First-principles data

## rutile TiO₂, clean (110) surface, ordered monolayer of the thiol C10H5F17S (R-SH → RS* + H*, R = 1H,1H,2H,2H-perfluorodecyl, H* on a surface anion)
r2SCAN+rVV10 on rev-vdW-DF2 geometries results
remark: not checked against measurements; sensitive to the slab's thickness; a small difference, which magnifies errors
reaction energy per added molecule (on going from 2.09 to 2.61 per nm², negative if favourable): -1.2 eV

## rutile SnO₂, clean (110) surface, ordered monolayer of the thiol C11H25NS (R-SH → RS* + H*, R = 11-aminoundecyl, H* on a surface anion)
optB88-vdW on rev-vdW-DF2 geometries results
remark: not checked against measurements; sensitive to the slab's thickness; a small difference, which magnifies errors
reaction energy per added molecule (on going from 2.33 to 3.11 per nm², negative if favourable): -2.7 eV
reaction energy per added molecule (on going from 3.11 to 4.66 per nm², negative if favourable): -1.5 eV

## clean RuAl(110), ordered monolayer of the amine C8H19N (R-NH2 → RNH2*, R = octyl)
BEEF-vdW on rev-vdW-DF2 geometries results
remark: not checked against measurements; r2SCAN+rVV10's magnetism here may be an artefact; a small difference, which magnifies errors
reaction energy per added molecule (on going from 3.19 to 3.99 per nm², negative if favourable): -0.7 eV
reaction energy per added molecule (on going from 3.99 to 5.32 per nm², negative if favourable): -1.0 eV

## β-Ga₂O₃, clean (010) surface, ordered monolayer of C6H6O (R-OH → RO* + H*, R = phenyl, H* on a surface anion)
optB88-vdW on rev-vdW-DF2 geometries results
remark: not checked against measurements; the uncoated surface has a lower, rebuilt form; a small difference, which magnifies errors
reaction energy per added molecule (on going from 2.91 to 4.37 per nm², negative if favourable): -2.0 eV

## adsorbate-free monoclinic WO₃(001) surface, ordered monolayer of the carboxylic acid C7HF5O2 (R-COOH → RCOO* + H*, R = pentafluorophenyl, H* on a surface anion)
r2SCAN+rVV10 on rev-vdW-DF2 geometries results
remark: not checked against measurements; a small difference, which magnifies errors; at one density or more, protons moved, so the layer isn't quite the equation's product
reaction energy per added molecule (on going from 1.84 to 3.69 per nm², negative if favourable): -1.6 eV

## unpassivated (101̄0) face of wurtzite ZnO, ordered monolayer of the carboxylic acid C7H6O2 (R-COOH → RCOO* + H*, R = phenyl, H* on a surface anion)
optB88-vdW on rev-vdW-DF2 geometries results
remark: not checked against measurements; a small difference, which magnifies errors
reaction energy per added molecule (on going from 2.39 to 2.98 per nm², negative if favourable): -3.2 eV
reaction energy per added molecule (on going from 2.98 to 3.98 per nm², negative if favourable): -1.8 eV

## unmodified titanium (0001), ordered monolayer of the phosphonic acid C18H39O3P (R-PO(OH)2 → RPO3H* + ½ H2, R = octadecyl)
BEEF-vdW on rev-vdW-DF2 geometries results
remark: not checked against measurements; r2SCAN+rVV10's magnetism here may be an artefact; a small difference, which magnifies errors; at one density or more, without spin, though the layer may be magnetic; at one density or more, a packing that reacted further is lower, so the layer may not last
reaction energy per added molecule (on going from 3.85 to 4.49 per nm², negative if favourable): -6.0 eV

## uncovered (0001) surface of the hexagonal phase of La₂O₃, ordered monolayer of the amine C4H11N (R-NH2 → RNH2*, R = butyl)
BEEF-vdW on rev-vdW-DF2 geometries results
remark: not checked against measurements; a small difference, which magnifies errors
reaction energy per added molecule (on going from 2.99 to 3.74 per nm², negative if favourable): -0.4 eV
reaction energy per added molecule (on going from 3.74 to 4.99 per nm², negative if favourable): 0.6 eV